{"formula": "(0001)-oriented rhodium(III) sulfide surface", "sg": "R-3c, #167", "case": "slab thickness = 5.3 Å", "xc": "LAK", "IP [eV]": 5.20}
{"formula": "(11-20)-oriented lanthanum yttrium oxide surface", "sg": "P3m1, #156", "case": "slab thickness = 5.7 Å", "xc": "optB88-vdW", "IP [eV]": 4.06}
{"formula": "hafnium oxide", "case": "(100)-cut slab, ~9 Å thick, outermost Hf replaced by Sn", "xc": "r2SCAN", "IP [eV]": 5.59}
{"formula": "(0 0 1)-oriented anatase-type zirconia surface", "case": "slab thickness = 13.3 Å", "xc": "PBEsol", "IP [eV]": 5.97}